Simulation summary

Lu2(SO4)3 (C2)
functional: HSE06
calculated Eg (direct): 7.40 eV

ferruccite (NaBF4) (Cmcm)
functional: HSE06
calculated Eg (direct): 10.80 eV

potassium nickel manganese chloride K2NiMnCl6 (P21/m)
functional: r2SCAN+U+rVV10
calculated Eg (direct): 2.98 eV

silver fluoride AgF (P63/mmc)
functional: HSE06
calculated Eg (direct): 2.08 eV
measured: AgF (Fm-3m): smallest direct gap = 4.63 eV (single crystal, direct transition at zone centre)

GaAsO3 (R-3)
functional: HSE06
calculated Eg (direct): 5.16 eV

thallium niobium oxide TlNbO3 (P4mm)
functional: r2SCANh
calculated Eg (direct): 3.62 eV
D_calc: 7.13 g/cm³
energy above the lowest-energy combination of other phases: 43 meV per atom

wurtzite LiF (P63mc)
functional: HSE06
calculated Eg (direct): 10.03 eV
measured: LiF (Fm-3m): band gap = 14.2 eV (single crystal, direct)

calcium gallium phosphide Ca3Ga2P4 (C2/c)
functional: HSE06
calculated Eg (direct): 1.79 eV

CsRbAu2 intermetallic (Fm-3m)
functional: PBE
calculated Eg (direct): 1.82 eV

sodium gallium hydride NaGaH4 (Cmcm)
functional: HSE06
calculated Eg (direct): 6.22 eV

NaPO3 (C2)
functional: HSE06
calculated Eg (direct): 7.30 eV
D_calc: 2.51 g/cm³
measured: NaPO3 (amorphous): density = 2.484 g/cm³ (293 K, glass)

cesium copper iodide CsCu2I3 (Cmcm)
functional: HSE06
calculated Eg (direct): 3.24 eV

LaEr3O3N2 (Cmcm)
functional: PBE
remark: 4f levels left out
calculated Eg (direct): 1.44 eV

sodium lithium iron oxide NaLiFe2O4 (Imma)
functional: r2SCAN+U
calculated Eg (direct): 2.11 eV

potassium lithium iodide KLi3I4 (I-42m)
functional: r2SCAN
calculated Eg (direct): 4.56 eV

beta-PtO2
functional: HSE06
calculated Eg (direct): 2.25 eV

copper fluoride CuF2 (Pbca)
functional: HSE06
calculated Eg (direct): 5.02 eV

K2CoO3 (C2/m)
functional: r2SCAN+U
calculated Eg (direct): 1.81 eV

Sr12(O2)13 (P-1)
functional: r2SCAN
calculated Eg (direct): 0.87 eV

hexagonal LiSrPO4 (P63)
functional: HSE06
calculated Eg (direct): 6.36 eV
D_calc: 3.45 g/cm³
energy above the lowest-energy combination of other phases: 26 meV per atom

indium aluminum phosphide InAl2P3 (P61)
functional: HSE06
calculated Eg (direct): 2.71 eV
D_calc: 3.29 g/cm³

Ra2MnSiO6 (Pmc21)
functional: r2SCAN+U
calculated Eg (direct): 2.81 eV

RePN4 (I-4)
functional: r2SCAN+rVV10
calculated Eg (direct): 2.09 eV

Ba2SiO3(CO3) (P21)
functional: HSE06
calculated Eg (direct): 6.78 eV